Simulation summary

At the DFT (PBEsol) level, rhombohedral ScB6As7 [R3] (lattice fixed to that of AlB6As7) shows an arithmetic mean of the Voigt and Reuss shear moduli of 34.55 GPa, a modulus of elasticity (Hill average) of 95.11 GPa, an elastic stiffness coefficient c11 of 165.2 GPa, an elastic stiffness coefficient c12 of 97.71 GPa and an elastic stiffness coefficient c13 of 98.91 GPa.

At the r2SCAN meta-GGA level, orthorhombic GaAl2N3 [Amm2] (lattice fixed to that of InAl2N3) shows an electron effective mass of 0.21 mₑ.

According to HSE06 hybrid DFT, monoclinic ordered In0.4Ga0.6P [Cm] (-1.2% strain applied along the [010] axis) has a distance from P to its farthest first-shell neighbor of 2.543 Å and a strain averaged over the two transverse directions of 0.292 %.

According to MACE-MPA-0 (machine-learned potential), rhombohedral BaBiSbB2O7 [R3] has a V/N of 15 A^3/atom.

At the r2SCAN meta-GGA level, La3Pd2Ge4 [C2/m] shows a lattice parameter along the a axis of 11.46 Å, a b of 4.334 Å, a c-axis length of 8.606 Å, a density ρ of 7.293 g/cc, a mean distance to the closest neighbouring atom of 2.728 Å and an angle between the a and c axes of the conventional cell of 101.5 degrees.

According to r2SCAN meta-GGA, HfSi4C5 [R3m] has a lattice parameter along the a axis of 3.168 Å, a c-axis length of 39.35 Å, a density ρ of 5.111 g/cc and a mean distance to the closest neighbouring atom of 1.911 Å.

At the HSEsol level, stannite Ag2ZnGeSe4 shows a calculated band gap of 0.7 eV.

At the r2SCAN meta-GGA level, monoclinic ScMnCl5 [C2/c] (remark: without LO-TO splitting) shows a maximum zone-center phonon frequency (no LO-TO splitting) of 342 cm^-1.